Calculated properties

At the transition-state theory on r2SCAN+rVV10 level, the reaction Hf(OtBu)4 → C16H35HfO4* + H* (by C-H scission; Hf(OtBu)4 = tetrakis(tert-butoxo)hafnium) at a full inhibitor layer of 3-hexyne (bound by hexyne → C6H9* + ½ H2; 3.4 per nm²), less one molecule per cell, on bare W(110) (1.48 nm² cell, gas at 10 Pa) (remark: not checked against measurements; an unconfirmed saddle; assumes that the H is carried off; with estimated vibrations) shows a log10 of the net turnover frequency in s⁻¹ at 150 °C, neglecting competing reactions of -4.9, a log10 of the net turnover frequency in s⁻¹ at 250 °C, neglecting competing reactions of -5.4 and a log10 of the net turnover frequency in s⁻¹ at 350 °C, neglecting competing reactions of -5.7.
At the transition-state theory on r2SCAN+rVV10 level, the reaction O-H* + Ru(tmm)(CO)3 → O-Ru(CO)3(tmm·H)* (Ru(tmm)(CO)3 = tricarbonyl(trimethylenemethane)ruthenium) at a full inhibitor layer of butanethiol (bound by BuSH + OH* → C4H9S* + H2O; 3.0 per nm²) on hydroxylated monoclinic ZrO2(-111) facet bearing 4.5 bridging OH groups per square nanometer (surface cell area 1.33 nm², p = 10 Pa) (remark: not checked against measurements; other bonds change too; the product can fall back, so it assumes a further step that takes 1 s; with estimated vibrations) shows a log10 of the net turnover frequency in s⁻¹ at 150 °C, neglecting competing reactions of -12.7, a log10 of the net turnover frequency in s⁻¹ at 250 °C, neglecting competing reactions of -12.9 and a log10 of the net turnover frequency in s⁻¹ at 350 °C, neglecting competing reactions of -13.0.
At the transition-state theory on rev-vdW-DF2//r2SCAN+rVV10 level, the reaction EtOH → OEt* + H* (by O-H scission; EtOH = ethanol) on amorphous Al2O3 with 7.2 OH/nm² (surface cell area 1.11 nm², p = 10 Pa) (remark: this method missed its lab check on sticking probabilities; one patch of a glass that a learned potential made; the product can fall back, so it assumes a further step that takes 1 s; the product is barely a minimum; the slab has a lower form; with estimated vibrations) shows a log10 of the net turnover frequency in s⁻¹ at 150 °C, neglecting competing reactions of -7.4, a log10 of the net turnover frequency in s⁻¹ at 250 °C, neglecting competing reactions of -8.5, a log10 of the net turnover frequency in s⁻¹ at 350 °C, neglecting competing reactions of -9.3 and a log10 of the net turnover frequency in s⁻¹ at 450 °C, neglecting competing reactions of -9.9.
At the transition-state theory on rev-vdW-DF2//r2SCAN+rVV10 level, the reaction MoOCl3* + H2 → MoHOCl2* + HCl on amorphous SiO2 with 4.1 OH per nm², carrying the product of O-H* + MoOCl4 → O-MoOCl3* + HCl (1.45 nm² cell, gas at 10 Pa) (remark: not checked against measurements; one patch of a glass that a learned potential made; the slab has a lower form) shows a log10 of the net turnover frequency in s⁻¹ at 150 °C, neglecting competing reactions of -13.0, a log10 of the net turnover frequency in s⁻¹ at 250 °C, neglecting competing reactions of -10.0, a log10 of the net turnover frequency in s⁻¹ at 350 °C, neglecting competing reactions of -8.0 and a log10 of the net turnover frequency in s⁻¹ at 450 °C, neglecting competing reactions of -6.5.
At the transition-state theory on optB88-vdW//r2SCAN+rVV10 level, the reaction [CH3O]* + Mo(PhEt)2 → [CH3O]Mo(PhEt)* + PhEt (Mo(PhEt)2 = bis(ethylbenzene)molybdenum) at a full inhibitor layer of trimethoxy(propyl)silane (bound by Si(nPr)(OMe)3 → SiC5H13O2* + CH3O*; 1.7 per nm²) on bare TiN(100) (1.78 nm² cell, gas at 10 Pa) (remark: not checked against measurements; no saddle was found; the products lie above the transition state; with estimated vibrations) shows a log10 of the net turnover frequency in s⁻¹ at 150 °C, neglecting competing reactions of -12.6, a log10 of the net turnover frequency in s⁻¹ at 250 °C, neglecting competing reactions of -10.5 and a log10 of the net turnover frequency in s⁻¹ at 350 °C, neglecting competing reactions of -9.0.
At the transition-state theory on r2SCAN+rVV10 level, the reaction N-H* + Mo(C6H6)2 → N-Mo(C6H6)(C6H6·H)* on amorphous Si3N4 surface with 4.3 NH2 nm⁻² and 4.3 NH nm⁻² (surface cell area 1.16 nm², p = 10 Pa) (remark: this method missed its lab check on sticking probabilities; a lower path may exist; a structure isn't fully relaxed; an approximate top, which may be no true saddle; its edge-sharing tetrahedra may be unusually reactive; one patch of a glass that a learned potential made; the product can fall back, so it assumes a further step that takes 1 s; the slab has a lower form) shows a log10 of the net turnover frequency in s⁻¹ at 150 °C, neglecting competing reactions of -17.6, a log10 of the net turnover frequency in s⁻¹ at 250 °C, neglecting competing reactions of -16.9, a log10 of the net turnover frequency in s⁻¹ at 350 °C, neglecting competing reactions of -16.4 and a log10 of the net turnover frequency in s⁻¹ at 450 °C, neglecting competing reactions of -16.1.
According to transition-state theory on rev-vdW-DF2//r2SCAN+rVV10, the reaction O-H* + Ru(tmm)(CO)3 → O-Ru(CO)3(tmm·H)* (Ru(tmm)(CO)3 = tricarbonyl(trimethylenemethane)ruthenium) at a full inhibitor layer of acetic acid (bound by AcOH + OH* → C2H3O2* + H2O; 6.7 per nm²), less one molecule per cell, on amorphous HfO2 with 6.7 OH/nm² (surface cell area 1.19 nm², p = 10 Pa) (remark: not checked against measurements; a surface atom is drawn up, over an unknown barrier; an unconfirmed saddle; one patch of a glass that a learned potential made; the product can fall back, so it assumes a further step that takes 1 s; with estimated vibrations) has a log10 of the net turnover frequency in s⁻¹ at 150 °C, neglecting competing reactions of -23.7, a log10 of the net turnover frequency in s⁻¹ at 250 °C, neglecting competing reactions of -22.0 and a log10 of the net turnover frequency in s⁻¹ at 350 °C, neglecting competing reactions of -20.8.
According to transition-state theory on rev-vdW-DF2//r2SCAN+rVV10, the reaction HfCp(NMe2)3 → C11H22HfN3* + H* (by C-H scission; HfCp(NMe2)3 = (cyclopentadienyl)tris(dimethylamido)hafnium) at a full inhibitor layer of benzaldehyde (bound by benzaldehyde → C7H5O* + ½ H2; 2.5 per nm²) on Ru(0001) (clean surface) (surface cell area 1.57 nm², p = 10 Pa) (remark: not checked against measurements; a product has no bond to the surface, and might desorb; assumes that the H is carried off; with estimated vibrations) has a log10 of the net turnover frequency in s⁻¹ at 150 °C, neglecting competing reactions of -10.3, a log10 of the net turnover frequency in s⁻¹ at 250 °C, neglecting competing reactions of -9.6 and a log10 of the net turnover frequency in s⁻¹ at 350 °C, neglecting competing reactions of -9.2.
According to transition-state theory on rev-vdW-DF2//r2SCAN+rVV10, the reaction O-H* + MoCl5 → O-MoCl4* + HCl at a full inhibitor layer of butylphosphonic acid (bound by BuPO3H2 + OH* → PC4H10O3* + H2O; 4.7 per nm²), less one molecule per cell, on amorphous Ta2O5 with 4.7 OH/nm² (surface cell area 1.27 nm², p = 10 Pa) (remark: not checked against measurements; from a constrained structure, not a true saddle; one patch of a glass that a learned potential made; other bonds change too; the reference layer relaxed to a lower form; the separated products may be too high; the slab has a lower form; with estimated vibrations) has a log10 of the net turnover frequency in s⁻¹ at 250 °C, neglecting competing reactions of -14.8, a log10 of the net turnover frequency in s⁻¹ at 400 °C, neglecting competing reactions of -11.6 and a log10 of the net turnover frequency in s⁻¹ at 550 °C, neglecting competing reactions of -9.5.
At the transition-state theory on rev-vdW-DF2//r2SCAN+rVV10 level, the reaction O-H* + Ru(tmm)(CO)3 → O-Ru(CO)3(tmm·H)* (Ru(tmm)(CO)3 = tricarbonyl(trimethylenemethane)ruthenium) on amorphous WO3 with 4.1 OH per nm² (a model of tungsten's native oxide) (1.46 nm² cell, gas at 10 Pa) (remark: this method missed its lab check on sticking probabilities; one patch of a glass that a learned potential made; the product can fall back, so it assumes a further step that takes 1 s) shows a log10 of the net turnover frequency in s⁻¹ at 150 °C, neglecting competing reactions of -5.1, a log10 of the net turnover frequency in s⁻¹ at 250 °C, neglecting competing reactions of -6.7, a log10 of the net turnover frequency in s⁻¹ at 350 °C, neglecting competing reactions of -7.8 and a log10 of the net turnover frequency in s⁻¹ at 450 °C, neglecting competing reactions of -8.7.
At the transition-state theory on optB88-vdW//r2SCAN+rVV10 level, the reaction HfCp(NMe2)3 → C11H22HfN3* + H* (by C-H scission; HfCp(NMe2)3 = (cyclopentadienyl)tris(dimethylamido)hafnium) at a full inhibitor layer of pyridine (bound by pyridine → C5H4N* + ½ H2; 4.7 per nm²), less one molecule per cell, on Cu(111) (clean surface) (surface cell area 1.48 nm², p = 10 Pa) (remark: not checked against measurements; a product has no bond to the surface, and might desorb; assumes that the H is carried off; with estimated vibrations) shows a log10 of the net turnover frequency in s⁻¹ at 150 °C, neglecting competing reactions of -8.2, a log10 of the net turnover frequency in s⁻¹ at 250 °C, neglecting competing reactions of -7.1 and a log10 of the net turnover frequency in s⁻¹ at 350 °C, neglecting competing reactions of -6.4.